Simulation summary

crystal & symmetry & functional & reflectance (450 nm) [%] & reflectance (550 nm) [%] & reflectance (633 nm) [%] & reflectance (650 nm) [%] \\
\hline
Sc2Ru3Sn & Cmmm, orthorhombic & DFT (r2SCAN) & 43 & 43 & 42 & 41 \\
CaY2Cu2AgIn3 & Amm2, orthorhombic & DFT (r2SCAN) & 50 & 55 & 56 & 56 \\
Zr4NbAl3 & P4/mmm & DFT (r2SCAN) & 56 & 61 & 58 & 59 \\
Pd2Cu3Zn3 & Pmmm, orthorhombic & DFT (r2SCAN) & 52 & 63 & 69 & 70 \\
Sc4Ni2RuIn & R-3m, rhombohedral & DFT (r2SCAN) & 44 & 44 & 38 & 38 \\
Y6GeP2Se3 & C2/m, monoclinic & DFT (r2SCAN) & 26 & 27 & 28 & 28 \\
ScMnFeSi2 & I-4m2, tetragonal & DFT (r2SCAN) & 46 & 49 & 52 & 53 \\
MnFeAl2 & P4/mmm, tetragonal & DFT (r2SCAN) & 46 & 51 & 50 & 51 \\